DFT results

According to ωB97X-D3(BJ), the reactant complex of the gas-phase ligand exchange Rh(Me-amd)(CO)2 + AlCl3 → RhCl(CO)2 + Al(Me-amd)Cl2 (singlet; Me-amd: N,N'-dimethylacetamidinate) has a Rh-N bond length (bond that breaks during the reaction) of 2.07 angstrom, a MBO of the Rh–N bond that breaks in the reaction of 0.67, an Al-Cl bond length (bond that breaks during the reaction) of 2.12 angstrom, a MBO of the Al–Cl bond that breaks in the reaction of 1.08, a Rh–Cl distance (bond formed in the reaction) of 3.35 angstrom and a Mayer bond index of the Rh-Cl bond that the reaction creates of 0.08.